[PBEsol] TiNbAl6 (C2/m, no. 12), Ga substituting for Al (next to 8 Al, 1 Nb and 3 Ti), 1-in-18 replacement: a-axis lattice constant = 9.384 angstrom, unit cell dimension b = 3.812 angstrom, cell length c = 7.627 angstrom, average distance from the dopant site to its 12 nearest neighbors = 2.808 angstrom, relative change in volume per atom = -0.256 %
[PBE] Ge2SiN4 (P21/m, no. 11): computed band gap Eg = 3.04 eV
[PBE] ordered Mg0.5Zn0.5O (R-3m, no. 166), neutral interstitial Li, 28-atom supercell under +2.4% (0001) biaxial strain ({111} of the parent cubic lattice), pure-element chemical potentials (remark: doubtful: it includes the strain energy of another functional's geometry): energy of formation = 2.63 eV
[r2SCAN+rVV10] VPBr (P63mc, no. 186), Se substituting for Br, 1-in-8 replacement: near-Fermi-level density of states (DOS, window half-width ≈ 0.4 eV) = 0.419 states/eV per atom, spin polarization around the Fermi energy = 2.60 %, total magnetic moment per cell = 5.991 Bohr magnetons, maximum spin magnetic moment on a single atom = 0.766 Bohr magnetons